Calculated properties

TiTaCo₂Ge₂ in #99 | DFT (PBEsol) | computed band gap: 0.00 eV
CaRh₃SiGe in #187 | HISS+SOC | volume: 16.3 Å³/atom
CaBi in #194, -1.6% biaxial strain in the (0001) plane | r2SCAN meta-GGA | lattice constant a: 4.817 Å | lattice constant c: 6.736 Å | density: 6.110 g/cm³ | mean distance to the nearest neighbour: 3.251 Å | shortest distance from Ca to its first shell of neighbours: 3.251 Å | longest distance from Ca to its first shell of neighbours: 3.251 Å
CuHg2GaTeS3 in P1 | HSE06 hybrid DFT | energy of formation: -0.43 eV/atom
cubic antiperovskite Sr₃GeO in #221 | DFT (PBEsol) | lowest optical phonon at the zone centre (negative if imaginary): 70.25 cm⁻¹
TiRhCo₂ in #123 | MACE-MPA-0 (machine-learned potential) | volume: 12.7 Å³/atom
KAcPb₂Se₄ in #139 | PET-MAD-S 1.6 (machine-learned potential) | energy of formation: -1.33 eV/atom
Zr₄O in #221 | r2SCAN meta-GGA (remark: without LO-TO splitting) | top optical phonon: 440 cm-1
Ir₂CuZn₃ in #65 | r2SCAN meta-GGA | density of states within about 0.2 eV of the Fermi level: 0.176 states/eV per atom
YMgAl in #189 | DFT (PBEsol) | computed band gap: 0.00 eV
Ta₄WV in #123 | DFT (PBEsol) | volume: 16.5 Å³/atom
chalcopyrite AgTlSe₂ in #122 | WC | lowest optical phonon at the zone centre (negative if imaginary): 20.05 cm⁻¹